DFT results

## BN (F-43m), defect pair of interstitial H and a N vacancy defect, charge 0, atom: B with 1 H at 1.11 Å and 3 N at 1.54 Å, 1.1 Å from the defect
r²SCAN ΔSCF results
remark: such values missed their lab check, which had only other elements
B 1s core-level shift relative to the perfect crystal: -2.53 eV
initial-state B 1s binding-energy shift with respect to the pristine crystal: -2.34 eV
final-state contribution to the B 1s core-level shift relative to the perfect crystal: -0.19 eV

## one Sn atom on a free-standing pristine MoTe2 monolayer with the trigonal prismatic 1H structure
RPBE on r²SCAN+rVV10 geometries results
remark: not checked against measurements; the top is a crossing of two electronic states; a trap on the path costs more to leave; assumes that the spin changes freely
permeation barrier across the sheet, referenced to the landing site: 2.53 eV

## AlN(0001) with 75% of the surface Al atoms terminated by NH2 and 25% by NH3, after replacement of 6.0 NH2/nm² with Cl, removal of one surface atom as AlCl3(g), 1.00 nm² cell
rev-vdW-DF2//r²SCAN+rVV10 results
remark: not checked against measurements; a rebuilt layer, which a real surface needn't reach; an upper bound; the polar slab has an unscreened field
energy cost of removal at the easiest site found, with any ligands abstracted from the surface: 4.73 eV

## the gas-phase dissociative ionization e⁻ + SiF(OSiH3) → Si(OSiH3) + F⁺ + 2 e⁻
ωB97M-V//ωB97X-D3(BJ) results
remark: not checked against measurements
thermochemical threshold E_th(0 K): 24.05 eV

## reaction C5H6* → C5H5* + H* on the Al-terminated RuAl(100) surface
harmonic transition-state theory on RPBE//rev-vdW-DF2 results
base-10 logarithm of the forward reaction rate constant in s⁻¹ at 200 °C: 6.4
base-10 logarithm of the forward reaction rate constant in s⁻¹ at 300 °C: 7.7
base-10 logarithm of the forward reaction rate constant in s⁻¹ at 400 °C: 8.6
log10 of the backward rate constant in site⁻¹ s⁻¹ at 300 °C and unit coverages: 4.5
log10 of the reactive sticking probability at 300 °C: -5.3

## initially bare α-Al2O3(0001) with 2.9 × 10¹⁴ O atoms/cm² each replaced by 2 Cl, reaction O(surface) + Cl2(g) → 2 Cl(surface) + 1/2 O2(g), 1.37 nm² cell
rev-vdW-DF2//r²SCAN+rVV10 results
remark: not checked against measurements
avg. reaction energy, zero to current coverage: -0.75 eV

## gas-phase silylation reaction AlH(CH3)2 + Si2Cl6 → Al(SiCl3)(CH3)2 + SiHCl3
ωB97M-V//ωB97X-D3(BJ) results
Eckart tunnelling correction κ for the highest-energy TS at 100 °C: 1
Eckart tunnelling correction κ for the highest-energy TS at 200 °C: 1
Eckart tunnelling correction κ for the highest-energy TS at 300 °C: 1
Eckart tunnelling correction κ for the highest-energy TS at 400 °C: 1

## aminated monoclinic HfO2(001), with 3.8 bridging NH2 and 3.8 bridging OH per nm², etch step *Hf + *NH2 + HCl(g) + H2O(g) → *Hf-Cl + H2O(g) + NH3(g) (HCl turning NH2 into NH3, with H2O as the proton's relay), 1.06 nm² cell
ωB97M-V//r²SCAN+rVV10 results
remark: not checked against measurements; a barrierless path may exist; a lower path may exist; the barrier may be largely the molecule's release from another site; the surface is metastable, as it has a lower form
intrinsic activation energy (relative to the adsorbed reactant): 0.56 eV
ΔE_TS (relative to the separated reactants): -0.59 eV
reverse activation energy from the adsorbed products: 1.23 eV

## atomic N adsorbed on Ru/Si-terminated RuSi(110) (CsCl structure), 0.97 nm² cell
r²SCAN+rVV10//rev-vdW-DF2 results
remark: not checked against measurements; the surface itself rearranges; lies above a mixture of thinner and denser layers in rev-vdW-DF2
average formation energy per adsorbate at a coverage of 10.3 nm⁻², relative to gas-phase N2: -0.06 eV
average formation energy per adsorbate at a coverage of 13.4 nm⁻², relative to gas-phase N2: 0.04 eV

## gas-phase abstraction Ru(chd)(CO)3 + CH3 → Ru(cyclo[CH2CHCHCHCHCH])(CO)3 + CH4, chd: 1,3-cyclohexadiene
ωB97X-D3(BJ) results
entropy of activation at 298 K and 1 bar (doublet pathway, from separated reactants): -128.0 J/(mol K)
ΔZPE‡ (doublet, relative to separated reactants): -3.9 kJ/mol

## O-vacancy defect in an a-In-Zn-O film composition of In:Zn = 5:1 (atomic), mean over samples, Fermi level at the conduction band minimum, against ½O2
HISS results
remark: a learned potential made the glass; not checked against measurements
defect formation energy at the lowest-energy site, q = +2: 1.93 eV
defect formation energy at the lowest-energy site, q = 0: 2.59 eV

## zinc-blende InP (F-43m), interstitial Na
HSE06 + a hydrogenic model with r²SCAN's band mass results
remark: a lower state may be missing; this method missed its lab check
(0/+) level relative to the valence band maximum: 1.42 eV
(0/+) level's depth below the conduction band minimum: 0.00 eV

## Si(100)-(2×1):Cl with one Cl per dimer atom, reaction SiCl4 → SiCl3* + Cl* (opening one of the surface's Si-Si bonds), 1.18 nm² cell
rev-vdW-DF2//r²SCAN+rVV10 results
remark: r2SCAN+rVV10 missed its lab check on barriers
E_a from the adsorbed state: 3.55 eV
saddle-point energy relative to the isolated reactants: 3.29 eV

## O migration at Rh(111) (toward the bulk), the most weakly bound atom of an adsorbed layer of 5.3 O atoms/nm² (3 per cell), with the others left on the surface, from its most stable site on the surface to that up to 2.15 Å deep
RPBE on rescaled rev-vdW-DF2 geometries results
remark: not checked against measurements
overall energy barrier without zero-point correction: 2.21 eV

## MgO, Fe incorporated on the Mg sublattice, charge +1, 5 unpaired electrons, no free-carrier scattering, 1e20 defects/cm³
PBEsol (partly with r²SCAN force constants) + T-matrix and Boltzmann transport results
remark: the same calculation in r2SCAN missed its lab check on dopants that give free carriers; leaves out scattering by the defect's spin or reorientation
average phonon-defect scattering rate at 2 THz due to the mass difference only: 0.20 ns⁻¹
average phonon-defect scattering rate at 3 THz due to the mass difference only: 1.4 ns⁻¹
average phonon-defect scattering rate at 4 THz due to the mass difference only: 7.0 ns⁻¹
average phonon-defect scattering rate at 6 THz due to the mass difference only: 130 ns⁻¹
average phonon-defect scattering rate at 8 THz due to the mass difference only: 36 ns⁻¹
average phonon-defect scattering rate at 12 THz due to the mass difference only: 17 ns⁻¹

## bare NiAl(110), C atom (bonded to 2 H and C, and to Ni of the surface; one of 2 alike) of intact adsorbed C2H4, coverage 1.08 per nm²
RPBE ΔSCF on r²SCAN+rVV10 geometries results
remark: not checked against measurements
C 1s core-level shift relative to C bonded to 2 H and one C in gas-phase C2H4 after adding the work function of the adsorbate-free surface: -2.21 eV

## zinc blende Al0.75Sc0.25N with Hf on 8.33% of the cation sites and C on 8.33% of the anion sites, stress-free, one quasi-random Al32Sc12Hf4C4N44 cell
r²SCAN+rVV10 results
effective coordination number (ECN) of N: 3.9
d_mean(N), bond length: 1.957 Å
effective coordination number (ECN) of C: 3.9
d_mean(C), bond length: 2.012 Å

## Ta2N (P-31m), Cu incorporated on the Ta sublattice
RPBE on r²SCAN geometries results
remark: not checked against measurements
dissolution energy of Cu with elemental bulk Cu and Ta as reference states: 2.30 eV

## gaseous SiMe2(NHtBu)⁺, singlet, cation of: (tert-butylamido)dimethylsilicon
ωB97X-D3(BJ) results
ZPVE: 5.856 eV

## free-standing (010) slab of nonpolar orthorhombic (Pbcn) Hf0.5Zr0.5O2 with 6 cation layers, indexed on a 4.9 × 5.7 × 5.2 Å cell, Hf and Zr in alternate planes, bare
r²SCAN on r²SCAN+rVV10 geometries results
remark: not checked against measurements
surface energy γ (mean of both faces): 1.4 J/m^2
E − E(bulk monoclinic P21/c): 489.1 meV per cation
ΔE_bulk of the parent phase relative to the m-phase (P21/c): 107.4 meV per cation
absolute vacuum-level difference between the two surfaces: 0.32 eV

## bare Cu(111), tetrakis(dimethylamido)titanium adsorbed, 0.88 nm² cell
transition-state theory on rev-vdW-DF2//r²SCAN+rVV10 results
remark: this method missed its lab check on desorption; crowded by its periodic images
lg(k_des/s⁻¹), molecular desorption, T = 150 °C: 11.0

## gas-phase reaction TiCp(OtBu)3 → TiCp(OH)(OtBu)2 + Me2C=CH2
transition-state theory on PBE0-D3(BJ) results
remark: not checked against measurements
log10 of the high-pressure-limit rate constant in s⁻¹ at 200 °C: -11.5
log10 of the high-pressure-limit rate constant in s⁻¹ at 300 °C: -7.0
log10 of the high-pressure-limit rate constant in s⁻¹ at 400 °C: -3.9

## 3-atom tungsten cluster on the (110) surface of molybdenum, lowest form found, unreacted with the surface
RPBE results
remark: the same calculation in r2SCAN+rVV10 missed its lab check
E_b = [n E_adatom/slab − E_cluster/slab − (n − 1) E_slab]/n: 0.33 eV
energy required to detach a single atom from the cluster onto the bare surface as an isolated adatom: 0.54 eV
ΔE per atom relative to bulk metal: 1.24 eV
average energy per atom needed to remove all atoms of the cluster from the surface to vacuum as free atoms: 6.42 eV

## molybdenum-doped monoclinic HfO2, S.G. P21/c, cation-site fractions 6.25% Mo and 3.12% compensating vacancies, stress-free, one quasi-random Hf29Mo2O64 cell
DFT-HSE06 results
mean static k value at fixed strain: 18.2
lowest principal static dielectric constant at constant strain: 16.2
intermediate principal low-frequency dielectric constant at constant strain, ionic plus electronic: 18.8
largest principal static dielectric constant at fixed strain: 19.6